{"formula": "ZnBeS2", "sg": "Pmn21", "xc": "r2SCAN", "electron effective mass m* [m0]": 0.41}
{"formula": "Y3Mg9Ag2", "sg": "Immm", "xc": "r2SCAN", "mean atoms-in-molecules (AIM) charge on Y [e]": 1.28, "mean atoms-in-molecules (AIM) charge on Mg [e]": 0.29, "mean atoms-in-molecules (AIM) charge on Ag [e]": -2.86}
{"formula": "La2AgIn", "sg": "Pmm2", "xc": "r2SCAN", "volume [Å^3/atom]": 28.6}
{"formula": "CsYMnCl6", "sg": "P312", "xc": "r²SCAN+U+rVV10", "electron effective mass m* [m0]": 5.80}
{"formula": "In8MgSn2", "sg": "P4/mmm, no. 123", "xc": "r2SCAN", "lightness (L*)": 95, "a* (CIELAB colour)": 0.00, "colour coordinate b*": 0.00, "colour coordinate C* (CIELAB)": 1}
{"formula": "Mg4N8Ta3Zn", "sg": "R-3m, no. 166", "xc": "r2SCAN", "abs. cross section per particle volume (small sphere in water, 400–700 nm) [μm²/μm³]": 4.9, "abs. cross section per particle volume (small sphere in water, 700–1350 nm) [μm²/μm³]": 11}
{"formula": "Cu4LaSb3", "sg": "P4/mmm, no. 123", "xc": "r2SCAN", "DOS at the Fermi level (SOC included) [per eV per atom]": 0.19}
{"formula": "NbPt2Rh6", "sg": "C2/m, no. 12", "xc": "r2SCAN", "elastic constant C46 [GPa]": 0.4}